{"compound": "LuTeF", "space_group": "R-3m", "method": "GGA-PBEsol", "lowest zone-center optical phonon frequency (negative if imaginary) [cm^-1]": 26.25}
{"compound": "wurtzite GaAs", "space_group": "P63mc", "system": "on the lattice of AlAs", "method": "GGA-PBEsol", "lowest zone-center optical phonon frequency (negative if imaginary) [cm^-1]": 57.24}
{"compound": "Al2Co intermetallic", "space_group": "P-3m1, trigonal", "method": "SevenNet-l3i5 (machine-learned potential)", "lowest zone-center optical phonon frequency (negative if imaginary) [cm^-1]": -66.45}
{"compound": "cadmium platinum arsenide (CdPtAs2)", "space_group": "R3m, rhombohedral", "method": "PET-MAD-S 1.6 (machine-learned potential)", "lowest zone-center optical phonon frequency (negative if imaginary) [cm^-1]": 31.30}
{"compound": "ordered In0.6Al0.4P", "space_group": "R3m, rhombohedral", "method": "r²SCAN", "lowest zone-center optical phonon frequency (negative if imaginary) [cm^-1]": 44.17}
{"compound": "hcp Y", "space_group": "P63/mmc", "system": "-0.75% uniaxial strain along [11-20]", "method": "GGA-PBEsol", "lowest zone-center optical phonon frequency (negative if imaginary) [cm^-1]": 88.87}
{"compound": "In3AlSbAs3", "space_group": "P3m1", "method": "r²SCAN", "lowest zone-center optical phonon frequency (negative if imaginary) [cm^-1]": 33.56}
{"compound": "zirconium niobium silicide (ZrNb3Si4)", "space_group": "Pmmm, orthorhombic", "method": "PET-OMat-S (machine-learned potential)", "lowest zone-center optical phonon frequency (negative if imaginary) [cm^-1]": -91.11}
{"compound": "SrTiNi2Zn intermetallic", "space_group": "Amm2, orthorhombic", "method": "PET-OMat-S (machine-learned potential)", "lowest zone-center optical phonon frequency (negative if imaginary) [cm^-1]": 70.96}
{"compound": "RbTaO3", "space_group": "Pm-3m", "method": "GGA-PBE", "lowest zone-center optical phonon frequency (negative if imaginary) [cm^-1]": -145.8, "average electronic part of the relative permittivity": 5.754, "mean long-wavelength refractive index": 2.399, "birefringence n_∥ − n_⊥ relative to the optic axis": 0.000}
{"compound": "WMoO6", "space_group": "P21", "system": "+2.4% biaxial strain in the (001) plane", "method": "GGA-PBEsol", "lowest zone-center optical phonon frequency (negative if imaginary) [cm^-1]": 44.90}
{"compound": "PbSi5Ge6", "space_group": "P-4m2, tetragonal", "method": "PET-OMAD-S (machine-learned potential)", "lowest zone-center optical phonon frequency (negative if imaginary) [cm^-1]": 17.21}